crystal & case & theory & remark & shortest Ti–O bond [Å] & maximum Ti–O bond length [Å] & distance from surface Ti to the bonded O atom of the adsorbate [Å] \\
\hline
hydroxylated anatase TiO2(001), with 4.7 terminal OH per nm² & surface Ti atom (bonded to 5 O, and to O of the adsorbate; 1.5 Å below the adsorbate-free surface's top heavy atom) beside the adsorbed product of the step O-Ti(OEt)3* + H2O → O-Ti(OH)(OEt)2* + EtOH (earlier: Ti(OEt)4 monomer binds at O-H and loses OEt as EtOH), coverage 0.78 per nm² & r2SCAN+rVV10 & the real surface's full reconstruction is left out; the product may have lower forms & 1.81 & 2.08 & 2.00 \\